Task: estimate the r2SCAN result for WPt3 (space group P6_3/mmc).
Answer: D_calc 20.90 g/cc, E_hull (compound itself excluded from the hull) 84 meV per atom, cohesive energy 6.47 eV atom⁻¹ and DOS(E_F) 0.54 per eV per atom

Task: estimate the r2SCAN result for the (011) surface of ReTcB4 (space group Pmma).
Answer: E_vac − E_F 4.6 eV

Q: What does phonons at Γ and the response to a field (r2SCAN) give for thallium bismuth telluride (TlBiTe2) (space group R3m) (temperature: 300, bands: hse06, carriers: holes, doping: 19)?
A: The AMSET input static dielectric constant ε_0 is 69.5 and the effective polar optical phonon energy is 13 meV.

Task: estimate the a fit to the RPA's screening (on r2SCAN's bands) result for bixbyite alumina.
Answer: range-separation parameter μ 1.48 Å⁻¹

Task: estimate the r2SCAN+rVV10 result for NaLiTe6(10-10) surface (space group P3m1).
Answer: γ_surf 0.4 J/m2

Q: What does r2SCAN+rVV10 give for Co2AlGe2 (space group P-3m1)?
A: The average volume per atom is 13 Å3/atom.

Q: What does r2SCAN+rVV10 give for MgAl8O12(NO3)2 (space group P-3)?
A: The D_calc is 3.31 g/cc, the E_hull (compound itself excluded from the hull) is 147 meV per atom and the cohesive energy is 5.68 eV atom⁻¹.

Q: What does r2SCAN give for Ca3GaN (space group Pm-3m)?
A: The average volume per atom is 23 Å3/atom.

Q: What does r2SCAN give for Ni14BeGe5 (space group P4/nmm)?
A: The ΔE_f is -0.2 eV atom⁻¹.

Q: What does r2SCAN give for Sr2TeF2 (space group I4/mmm)?
A: The bulk modulus B_0 is 51 GPa.

Q: What does the bands' velocities (r2SCAN, with PBEsol's spin-orbit correction) give for Na4AgAu (space group I422) (spin-orbit: if heavy)?
A: The plasma energy ħω_p (r2SCAN) is 5.41 eV.

Q: What does LDA give for RbAuZn (space group P-3m1)?
A: The ΔE_f is -0.1 eV atom⁻¹.

Task: estimate the r2SCAN result for NaLaAlSbO6 (space group R3).
Answer: theoretical band gap E_g 3.7 eV

Task: estimate the r2SCAN result for hafnium molybdate (HfMo2O8) (space group P-3m1).
Answer: ΔE_f -2.5 eV atom⁻¹

Task: estimate the r2SCAN result for K4RuF6 (space group R-3c).
Answer: net magnetization 0.0 μ_B/atom

Q: What does DD-r2SCANH give for MgAl2SiN4 (space group I-42m)?
A: The DD-r²SCANH direct–fundamental gap difference E_g,dir − E_g is 0.20 eV.

Q: What does HSE06 give for LaCd2ZnP3 (space group Cmcm)?
A: The theoretical band gap E_g is 1.3 eV.

Q: What does r2SCAN give for GaAlN2 (space group P3m1)?
A: The D_calc is 4.75 g/cc, the E_hull (compound itself excluded from the hull) is 8 meV per atom and the cohesive energy is 5.14 eV atom⁻¹.

Task: estimate the r2SCAN+rVV10 result for Sn2SbO6(110) surface (space group P4_2/mnm).
Answer: E_vac − E_F 5.1 eV

Task: estimate the r2SCAN result for CuPb2 (space group P4_2/mnm).
Answer: principal plasma energy ratio ħω_p,mid/ħω_p,max 0.94, solar absorption efficiency of a flat surface 27 %, visible light transmission (VLT) at 10 nm film thickness 15 %, plasmonic figure of merit −ε′/ε″ at 633 nm 0.71, R(633 nm) 75 % and reflectance difference between polarizations at 633 nm 4 points

Task: estimate the r2SCAN result for Ca2Ni (space group Pnma).
Answer: G-modulus 14 GPa and tensile modulus 35 GPa

Task: estimate the r2SCAN+U result for Mn3Fe5O12 (space group R-3).
Answer: theoretical direct gap E_g^dir 1.69 eV

Q: What does AMSET without the carriers' screening of phonons (r2SCAN's bands fitted to HSE06's, with spin-orbit coupling) give for Ag3CuSi2Te6 (space group P1)?
A: The fraction of hole scattering due to polar phonons in the pure crystal at 300 K is 90 %, the p-type power factor anisotropy at 300 K (AMSET, best-axis peak over worst-axis value at the same doping) is 4.4, the peak thermoelectric power factor (PF) for holes along the most favorable axis calculated with AMSET at 300 K is 21.7 μW/(cm K²), the hole conductivity σ_p from AMSET (10¹⁹ holes/cm³, 300 K) is 205 S/cm and the μ_h (p = 10¹⁹ cm⁻³, 300 K, AMSET) is 128 cm²/Vs.

Q: What does Boltzmann equation in PET-MAD, on a structure that the potential relaxed and DFT didn't give for Sr4PbO5 (space group I4) (temperature: 300)?
A: The off-diagonal share of the lattice thermal conductivity at 300 K in an MLIP-based BTE calculation is 24.83 %, the 4ph share of the total scattering rate of heat-carrying phonons at 300 K (phonon BTE with an ML potential) is 15.5 %, the MLIP-BTE mean free path Λ_50 at 50% thermal conductivity accumulation at 300 K is 6.0 nm, the κ_lat (a axis, 300 K, MLIP-BTE) is 1.86 W m⁻¹ K⁻¹, the b-axis lattice thermal conductivity at 300 K (machine-learned interatomic potential, phonon BTE) is 1.86 W m⁻¹ K⁻¹ and the κ_L along c at 300 K (MLIP-BTE) is 2.01 W m⁻¹ K⁻¹.